HSE06 on r2SCAN geometries gives the recoil ejection of SiF from the surface of Si(110):H (1 H per top Si) after H → F exchange at 0.8 sites/nm² (kick along the outward normal to the group SiF as a whole, which has 3 Si-Si bonds to the surface and whose Si lies 1.31 Å below the highest atom, 1.25 nm² cell at 0 K) (remark: the same calculation in r2SCAN missed its lab check on differences between elements' cohesive energies) an energy to remove a neutral SiF fragment to infinity without any relaxation of 6.66 eV.

RPBE on r2SCAN geometries gives the recoil ejection of OSiF2(OH) from the surface of rearranged form of amorphous SiO2 with free OH, then modified (added HF: 5.5 per nm²) (kick along the outward normal to the group OSiF2(OH) as a whole, which has 1 O-Si bond to the surface and whose O lies 2.54 Å below the highest atom, 1.45 nm² cell at 0 K) (remark: not checked against measurements; a learned potential made the glass) an energy to remove a neutral OSiF$_{2}$(OH) fragment to infinity without any relaxation of 6.67 eV.